First-principles data

fluorinated ($\bar{1}$11) facet of m-HfO$_2$ (θ_F = 18.3 nm⁻²), surface Hf atom (bonded to 4 F and 4 O; 2.2 Å below the adsorbate-free surface's top heavy atom) beside intact adsorbed W(CO)6, coverage = 0.76/nm2
functional: HSE06 ΔSCF on r2SCAN+rVV10 geometries
remark: its lab check passed, but had no case like this; the surface is metastable, as it has a lower form; its calibration, in a metal, may not carry over; a bond of the surface opens; less sure, as electrons probably drifted into a level that the hole pulls down; less sure for a transition metal in a compound
core-level Hf 4f7/2 binding energy (from the vacuum level of the adsorbate-free surface, calibrated to one measured line): 24.89 eV